First-principles data

Calculations on Nb₅Ru (110) [P4/mmm, no. 123] (6.8 Å film) with HSE06 yield a N(E) within ~0.2 eV of E_F of 0.922 states/eV per atom.

Calculations on AgLaSrTe₃ [P2₁/m, no. 11] with WC yield a calculated energy band gap of 0.8 eV.